Simulation summary

[hybrid DFT (HSE06)] Cu2MgCl4 (Aem2), at 0.5 GPa: theoretical electronic band gap = 2.94 eV